- La4Co3FeO12 (space group P-1): r2SCAN+U C11 298 GPa, C12 116 GPa, C13 122 GPa, C22 276 GPa, C23 136 GPa, C33 293 GPa
- PbBiMnO6 (space group P-31c): r²SCAN size of the O NMR quadrupolar coupling C_Q 6.93 MHz, highest pure quadrupole resonance frequency of oxygen 2.05 MHz
- WLi₅O₅ (space group C2/m): HSE06 calculated E_g (direct) 1.46 eV
- Rh₄Fe₃Cr₂ (space group C2/m): r²SCAN volume 13.4 Å^3/atom
- Y2PtCu3Ga4 (space group P-4m2): r²SCAN Im ε_inter at ħω = 3 eV 8.1, Im ε_inter at ħω = 5 eV 8.7
- InY₅Si₂ (space group I4/mcm): r²SCAN Y 4d electron count per atom (filled states) 2.0, yttrium 4d band centre (filled states only, Fermi level at zero) -1.87 eV, In 5s electron count per atom (filled states) 1.2, indium 5s band centre (filled states only, Fermi level at zero) -5.79 eV, In 5p electron count per atom (filled states) 2.8, indium 5p band centre (filled states only, Fermi level at zero) -1.51 eV
- UBi₃Tl₃S₈ (space group R-3m): r2SCAN+rVV10 splitting between the top valence band and the next same-spin band 0.02 eV
- PtCs₂ICl₃ (space group Amm2): r2SCAN+rVV10 size of the I NMR quadrupolar coupling C_Q 1070 MHz, highest pure quadrupole resonance frequency of iodine 320 MHz
- HoDyGeCl₂ (space group P3m1): HSE06 (remark: 4f levels left out) calculated E_g (direct) 0.90 eV
- C₄H₁₂N₂O₁₃Sr₂ (space group P-1): r2SCAN+rVV10 m_h* along [101] 3.2 m₀
- Cd₃Li (space group P6₃/mmc): r²SCAN partial DOS of Cd 4d states at E_F per eV and Cd atom 0.004
- AuPt₂IrBa₆ (space group R3): r²SCAN volume 39.5 Å^3/atom
- TiZnBi₂O₆ (space group P4mm): r2SCAN+rVV10 Bi 6s electron count per atom (filled states) 1.8, centre of gravity of the occupied Bi 6s states with respect to the top of the valence band -9.54 eV, Bi 6p electron count per atom (filled states) 1.4, centre of gravity of the occupied Bi 6p states with respect to the top of the valence band -4.55 eV, Zn 3d electron count per atom (filled states) 9.9, centre of gravity of the occupied Zn 3d states with respect to the top of the valence band -4.85 eV
- MnMgTe₄ (space group P2₁/c): r2SCAN+rVV10 ratio of bulk modulus to shear modulus 1.64, longitudinal speed of sound 3.76 km s⁻¹, v_t 2.18 km s⁻¹, v_m 2.42 km s⁻¹, Debye temperature T_D 236 K, κ_L,min 0.49 W/m-K
- HP-CsB₅O₈: r²SCAN average Bader volume per Cs atom 34.5 Å^3, average Bader volume per B atom 1.4 Å^3, average Bader volume per O atom 14.9 Å^3
- CaMg10Ag2 (space group Fmmm): r²SCAN volume 22.6 Å^3/atom